zinc fluorozirconate in R-3, No. 148 (+1.6% strain along [0001], no Poisson relaxation) was studied in ωB97X, where its computed direct gap Eg,dir equals 14.20 eV.
Within SCAN+rVV10, Y2Pd2O5 in P42/m, No. 84 is found to have a harmonic average of the effective mass of holes over crystal directions of 2.930 m₀.
AlAsSiSe in P3m1, No. 156 was studied in SCAN+rVV10, where its harmonic average of the effective mass of holes over crystal directions equals 0.390 m₀.
Within HSE06, ordered MgAs0.5P3.5 in P1, No. 1 is found to have a computed direct gap Eg,dir of 1.152 eV.
Within HSE06, NbAuAl in P-6m2, No. 187 (remark: doubtful: it includes the strain energy of another functional's geometry) is found to have a relative energy vs. the P63/mmc polymorph of 36.78 meV per atom.
TaRhIr2 in P4/mmm, No. 123 was studied in PBEsol, where its DOS near EF (about ±0.2 eV) equals 0.395 states/eV per atom, its average vF equals 6.058 10⁵ m/s, its VRH shear modulus G equals 207.4 GPa, its Young's modulus (Voigt–Reuss–Hill average) equals 516.5 GPa, its c11 equals 547.8 GPa and its c12 equals 220.3 GPa.
ordered Ba0.25Sr0.75S in P4/mmm, No. 123 was studied in HSE06, where its V/N equals 29.0 Å³/atom.
Ba2MgV2O8 in R-3m, No. 166 was studied in PBEsol (remark: doubtful), where its harmonic average of the effective mass of holes over crystal directions equals 1.742 m₀.
Within PBEsol, CaZrBi2 in R-3m, No. 166 is found to have a DOS near EF (about ±0.2 eV) of 0.280 states/eV per atom, an average vF of 5.750 10⁵ m/s, a VRH shear modulus G of 26.18 GPa, a Young's modulus (Voigt–Reuss–Hill average) of 67.61 GPa, a c11 of 86.61 GPa and a c12 of 29.62 GPa.
ZrCr2Mn in F-43m (on the lattice of TiCr2Mn) was studied in BEEF-vdW, where its net magnetization equals 0.00 μB per atom.
Ta2NbWMo2 in Cmmm, No. 65 was studied in rev-vdW-DF2, where its DOS near EF (about ±0.2 eV) equals 0.645 states/eV per atom.
ordered Sc0.25In0.25Al0.5N in C2/m, No. 12 (+0.8% equibiaxial strain in (100)) was studied in PET-OMat-S (machine-learned potential), where its average lattice thermal conductivity at 300 K equals 8.394 W/m·K and its isotropic average of the lattice thermal conductivity tensor at 300 K in the absence of isotopic disorder equals 8.398 W/m·K.